First-principles data

Cu3PSe2S2 [Pmn21], carriers: electrons | HSE06 | least vertical distance from the electrons' band to the next, near its edge, in HSE06 without spin-orbit coupling, up to 5 eV 0.06 eV